Calculated properties

Sr4As2ClBr [P-1] / OFR2 (remark: doubtful: it includes the strain energy of another functional's geometry) / energy relative to the P2/m order with 46% unlike pairs 28.06 meV/atom
Sr2LuInTe4 [Imma], 46% unlike-species pairs, C2/m ordering / DFT-PBEsol / energy relative to the P2/m order with 46% unlike pairs 4.543 meV/atom
Y4SnPTe2 [Imma], 62% unlike-species pairs, C2/m ordering / DFT (LDA) (remark: doubtful: it includes the strain energy of another functional's geometry) / energy relative to the P2/m order with 46% unlike pairs 70.43 meV/atom
Tl2YBiS4 [Cmmm], 62% unlike-species pairs, P2/m ordering / DFT-HSE06 (remark: doubtful: it includes the strain energy of another functional's geometry) / energy relative to the P2/m order with 46% unlike pairs 339.7 meV/atom
K2SnHfSe4 [Cmmm], P2/m order with 62% unlike pairs / DFT-HSE06 (remark: doubtful: it includes the strain energy of another functional's geometry) / energy relative to the P2/m order with 46% unlike pairs 275.4 meV/atom
Sr2HfZrP4 [Cmmm], 62% unlike-species pairs, P2/m ordering / MACE-MPA-0 (machine-learned potential) / energy relative to the P2/m order with 46% unlike pairs 356.5 meV/atom
Sc4PAsBi2 [Imma], 46% unlike-species pairs, C2/m ordering / DFT-r2SCAN / energy relative to the P2/m order with 46% unlike pairs 4.718 meV/atom